Simulation summary

r2SCAN gives the 12 O atoms (those within 4 Å of the defect) at an O vacancy (charge +2; the missing O was bonded to 4 Zn; nearest metals Zn at 2.3 Å, Zn at 2.7 Å, Zn at 2.8 Å, Zn at 3.4 Å and Zn at 3.7 Å) in Ga-Zn-O in the amorphous phase (Ga:Zn at. ratio 1:5) (remark: not checked against measurements; a learned potential made the glass; without the cell's charged background, about 0.2 eV higher per unit of positive charge) an average initial-state O 1s core-level binding energy shift relative to the same atoms in the defect-free structure of 0.06 eV.
DD-r2SCAN predicts that a N_i center in c-silicon (net magnetization 1 μB (q = 0), 0 μB (q = -1), metastable geometry for q = -1) has a mass-weighted displacement ΔQ between charge states 0 and -1 of 2.35 amu^½ Å and a peak atomic displacement for the 0/-1 charge-state pair of 0.28 angstrom.
HSE06-D3//r2SCAN+rVV10 predicts that F2 on am-Al2O3 with a surface OH concentration of 7.2×10¹⁴ cm⁻² (coverage 0.90 per nm², reacted: split into 2 × F (on Al), 1 F-F bond opened) (remark: not checked against measurements; one small patch, and a learned potential made the glass; the surface is metastable, as it has a lower form; other products may be lower) has a reactive adsorption energy relative to the gas-phase molecule (negative = exothermic) of -3.89 eV.
PBE0-D3(BJ) gives gaseous Zr(NMe2)3(acac) (acac: acetylacetonato) a d(Zr-N), centre to ligand of 2.058 angstrom, a minimum Zr-O distance from the central atom to a ligand of 2.173 angstrom, a d_max(Zr-O), center to ligand of 2.186 angstrom, an IAO partial charge of the central Zr atom of 1.48 e and an atoms-in-molecules (AIM) charge of the central Zr atom of 2.50 e.
HSE06 (partly with r2SCAN force constants) + T-matrix and Boltzmann transport predicts that an I_C center in cubic diamond (carbon) (q = +1, without phonon-carrier scattering) (remark: the same calculation in r2SCAN missed its lab check on dopants that give free carriers; from a small supercell, whose images affect the defect strongly; the force constants are rough) has a critical defect concentration for a 10% drop in κ_L at 300 K of 6.9e+17 cm⁻³ and a critical defect concentration for a 50% drop in κ_L at 300 K of 1e+19 cm⁻³.
HSE06 on r2SCAN geometries gives an O atom (bonded to 1 In, 1 Ga and 2 Zn at 1.92 to 2.18 Å) in amorphous In-Ga-Zn oxide (In:Ga:Zn = 5:1:6) (defect-free, quenched sample 3) (remark: such values missed their lab check; a learned potential made the glass) a C_Q(¹⁷O) of 1.19 MHz.
LAK on r2SCAN geometries predicts that a Ga atom (bonded to 4 O; 2.64 Å from the defect) at interstitial H (charge -1; as a hydroxyl; nearest metals Ga at 2.5 Å, Ga at 2.6 Å, Ga at 2.6 Å, Ga at 2.7 Å and Ga at 3.0 Å) in amorphous Ga2O3 (remark: such values missed their lab check; a learned potential made the glass; metals trap two of the electrons, and in HSE06 such forms are almost never as stable as charge +1) has a ⁷¹Ga NMR quadrupolar coupling parameter C_Q of -14.8 MHz.
transition-state theory on ωB97M-V//r2SCAN+rVV10 predicts that the reaction Ru(tmm)(CO)3 → Ru(tmm)(CO)2* + CO (Ru(tmm)(CO)3 = tricarbonyl(trimethylenemethane)ruthenium) at a full inhibitor layer of aniline (bound by aniline → C6H6N* + H*; 1.4 per nm²) on dried amorphous SiO2, with strained, exposed Si and 1.4 free OH per nm² (1.45 nm² cell, gas at 10 Pa) (remark: not checked against measurements; an unconfirmed saddle; one patch of a glass that a learned potential made; the slab has a lower form; with estimated vibrations) has a common logarithm of the net per-site reaction rate in s⁻¹ at 150 °C, competition from other reactions ignored of -13.8, a common logarithm of the net per-site reaction rate in s⁻¹ at 250 °C, competition from other reactions ignored of -11.3 and a common logarithm of the net per-site reaction rate in s⁻¹ at 350 °C, competition from other reactions ignored of -9.7.
PBEsol gives randomly placed P atoms on Cu sites in copper (No. 225) (concentration of 5.8 per 100 host sites) a density of 9.01 g/cm³ and a volume change relative to the perfect crystal with the same number of lattice sites (uncertainty at least 0.5 percentage points) of 0.9 %.
rev-vdW-DF2 with HSE06 band edges gives Ru on Si's site in GeSi3 (P-4m2) (an ordered alloy, on the 1c site with 4 Si neighbours at a mean 2.36 Å, with the pure elements as reservoirs) (remark: not checked against measurements) a formation energy ΔE_f with the Fermi level at the center of the bandgap of 0.90 eV and an equilibrium charge state for a mid-gap Fermi level of 0.00 e.
r2SCAN gives an Y_Si center in β-silicon nitride (spin-polarized, total moment 1 μB at charge state 0 and 0 μB at charge state -1) (remark: from an extrapolated curve; such values missed their lab check) an E(q = 0, R_eq of q = -1) − E(q = 0, R_eq of q = 0) of 0.50 eV and an electron–phonon coupling strength (Huang–Rhys factor) in charge state 0, from the geometry of charge state -1 of 7.6.
HSE06 gives niobium atom replacing tungsten in a free-standing 2H-WS2 monolayer (remark: not checked against measurements) an E_f(q=0), references bcc Nb and bcc W of -0.55 eV.
RPBE//r2SCAN+rVV10 predicts that the ligand transfer F* + GaCl3 → Cl* + GaFCl2, which hands Cl to a top Zn atom (originally bonded to 4 F and 1 O) on fluorinated (10-10)-oriented wurtzite ZnO, fluorine areal density 11.9×10¹⁴ cm⁻² (cell area 1.34 nm²) (remark: r2SCAN+rVV10 missed its lab check on barriers; a higher saddle may lie on the way; a lower path may exist; a surface atom is also pulled from its site; the barrier may be largely the molecule's release from another site; the surface is metastable, as it has a lower form) has a barrier height measured from the adsorbed state of -0.07 eV, a transition-state energy relative to the separated reactants of 0.65 eV and a reverse activation energy from the adsorbed products of 0.42 eV.
LDA on r2SCAN+rVV10 geometries predicts that a free-standing (011) slab of monoclinic (P21/c) ZrO2 with 8 cation layers (each surface carrying 2 added H2O per 38 Å²) (remark: the same calculation in r2SCAN+rVV10 missed its lab check) has an E_surf (mean of both faces, relative to the crystal and free H2O at 0 K) of 0.08 J/m² and a binding energy per adsorbed H2O relative to the pristine film (negative for favorable binding) of -1.904 eV.
PBEsol gives B-doped wurtzite GaN with B on 4.17% of cation sites ((0001) epitaxial film, +1% biaxial strain, alloy modeled by one Ga46B2N48 SQS) (remark: not checked against measurements) a c-axis longitudinal speed of sound under open-circuit conditions of 7.96 km/s.
r2SCAN+rVV10 predicts that wurtzite AlN with Sc on 45.8% of the cation sites (stress-free, one quasi-random Al26Sc22N48 cell) (remark: this method missed its lab check; functionals disagree widely) has a squared thickness-mode coupling factor k_t² of 36.8 %.